Computed values

t-ZrO2 (P42/nmc) with 12.5% Al on cation sites, compensating O vacancies on 3.12% of O sites, and the dopants clustered on neighbouring sites (stress-free, Zr28Al4O62 cell) was studied in r²SCAN+rVV10, where its V per cation equals 33.17 Å3.